Relaxed structures from a DFT study of an O vacancy in amorphous In-Ga oxide (In:Ga = 3:1)

They can include metastable forms and reference structures, such as a clean host or a free molecule. Learned potentials proposed many of the starting structures, and made any amorphous part.

A periodic cell (Ga18In54O107, charge +2), relaxed in HSE06:
179
Lattice="13.2457 0 0 0 13.2457 0 0 0 13.2457" pbc="T T T"
O 10.002 4.95 0.115
In 3.633 8.334 0.09
In 12.987 11.448 0.227
O 1.772 11.473 0.21
O 6.548 1.179 0.342
O 3.524 0.212 0.416
Ga 7.203 8.376 0.445
In 12.793 1.75 0.621
In 12.015 5.007 0.644
O 11.501 10.089 0.773
O 3.518 6.191 0.939
O 3.804 3.267 0.998
O 6.567 3.781 1.019
In 8.143 5.199 1.148
O 11.876 13.203 1.206
In 9.709 0.334 1.337
O 1.355 1.418 1.54
O 9.087 2.364 1.518
O 1.067 5.131 1.531
In 5.282 13.152 1.602
In 12.204 8.225 1.818
In 2.11 12.642 1.903
Ga 7.253 2.319 2.018
O 12.157 3.32 2.012
O 1.006 8.478 1.984
In 9.369 10.003 2.028
O 8.656 11.97 2.002
In 4.877 4.952 2.054
O 3.767 8.858 2.069
O 7.328 9.042 2.13
O 10.227 8.149 2.373
O 6.657 6.032 2.455
O 11.953 6.082 2.46
In 2.114 6.817 2.545
In 2.939 2.406 2.625
O 0.347 11.642 2.587
O 6.603 0.864 3.017
O 9.399 4.968 2.985
O 5.534 11.57 2.973
Ga 4.392 10.168 3.133
O 3.466 0.478 3.158
In 10.366 3.015 3.222
Ga 0.126 4.547 3.161
Ga 10.317 6.593 3.407
In 11.962 12.647 3.381
O 10.36 0.827 3.459
In 1.111 9.892 3.631
O 2.835 11.159 3.584
O 7.256 3.282 3.735
O 4.42 3.52 3.659
O 3.666 6.062 3.697
O 10.783 10.99 3.742
In 7.414 12.123 3.698
O 1.64 3.339 3.901
In 6.966 8.378 3.994
O 12.598 8.679 4.104
In 7.556 5.287 4.247
O 0.95 5.915 4.163
O 8.692 7.195 4.357
O 12.408 3.568 4.514
O 7.86 10.227 4.574
In 5.699 2.262 4.731
O 5.046 9.284 4.668
Ga 11.635 9.97 5.027
In 3.358 12.679 5.042
In 3.026 4.487 5.144
O 6.084 6.737 5.103
O 12.4 0.621 5.212
O 11.11 6.412 5.185
In 3.919 7.508 5.187
O 2.028 8.647 5.176
In 0.6 2.143 5.26
O 9.946 2.943 5.313
O 5.189 0.32 5.421
O 0.003 10.949 5.507
In 0.183 7.173 5.556
O 8.284 12.822 5.552
In 10.086 0.747 5.695
O 1.963 0.682 6.037
In 11.466 4.542 5.992
O 10.379 9.337 6.206
O 4.299 3.203 6.342
O 8.104 5.367 6.34
In 9.496 7.367 6.276
O 2.793 6.13 6.403
In 8.677 10.685 6.398
O 6.827 2.385 6.588
O 3.333 11.094 6.574
In 6.634 0.117 6.815
O 1.478 3.338 6.758
In 5.101 9.942 6.819
Ga 6.586 6.634 6.897
In 1.472 9.914 6.891
O 10.854 12.278 6.877
In 12.977 12.667 6.859
In 8.692 3.41 7.007
O 4.781 7.952 7.129
O 13.211 8.521 7.074
O 12.948 5.573 7.188
O 6.652 11.187 7.235
O 7.717 8.046 7.327
O 9.521 1.517 7.643
In 3.021 1.978 7.561
Ga 5.846 3.577 7.736
O 10.624 4.072 7.808
O 5.561 5.414 7.823
Ga 0.947 4.491 8.095
O 1.066 11.718 8.096
In 3.739 6.428 8.231
O 10.25 7.271 8.245
O 4.126 0.353 8.331
O 9.085 10.493 8.441
O 12.793 0.878 8.537
In 11.795 8.629 8.528
Ga 10.498 11.648 8.612
In 3.145 11.854 8.663
O 6.872 0.143 8.801
In 11.237 2.194 8.768
O 7.593 3.66 8.81
O 4.802 2.746 8.967
O 4.67 10.382 9.011
O 2.396 5.073 9.09
In 11.453 5.605 9.065
O 2.052 9.574 9.149
O 11.95 10.584 9.063
In 8.546 8.34 9.302
O 12.843 3.902 9.372
O 2.051 2.275 9.458
In 6.541 11.361 9.524
In 8.446 1.142 9.706
O 10.208 13.071 9.733
O 12.626 7.179 9.787
Ga 5.139 1.063 9.873
O 4.268 7.45 9.988
O 7.589 6.526 10.116
Ga 3.639 9.167 10.06
In 0.516 10.834 10.149
In 0.878 0.691 10.195
Ga 8.235 4.732 10.165
O 9.905 2.486 10.284
In 3.542 3.774 10.347
O 7.363 9.642 10.438
O 10.011 5.287 10.516
O 2.121 12.251 10.527
O 5.05 12.607 10.749
O 10.023 8.474 10.926
O 6.75 1.451 10.958
In 5.837 6.677 11.203
O 7.772 12.182 11.232
In 0.299 3.675 11.287
O 5.169 4.741 11.339
O 4.272 2.051 11.437
O 12.666 12.519 11.476
Ga 10.805 12.783 11.451
In 0.143 7.519 11.655
O 12.98 9.634 11.679
Ga 8.459 10.531 11.68
O 10.262 11.039 11.723
O 7.967 3.913 11.825
O 3.522 9.773 11.781
O 0.861 1.716 12.035
O 2.248 4.065 12.025
In 9.806 6.704 12.047
Ga 6.445 13.101 12.145
Ga 11.125 9.427 12.203
In 3.6 11.818 12.237
In 6.086 3.016 12.301
In 9.812 2.996 12.308
O 0.03 5.487 12.295
O 2.019 7.272 12.435
O 9.994 0.788 12.561
O 11.909 3.121 12.562
O 5.635 7.988 12.788
In 2.791 2.031 12.901
O 11.607 7.608 12.947
O 8.024 6.814 13.105
Ga 2.039 5.521 13.158
O 8.555 9.588 13.223
O 5.559 11.836 13.224
